We ran r2SCAN+rVV10 on K(i) in In4As3P in P-43m (remark: may include the filling of a band) and found that its binding energy of one added K atom is -1.40 eV and its voltage for one added K atom is -1.40 V.
We ran r²SCAN on K(i) in Lu2Ru2O7 in Fd-3m (remark: with one Lu atom pushed out of its site, may include the filling of a band) and found that its binding energy of one added K atom is -3.39 eV and its voltage for one added K atom is -3.39 V.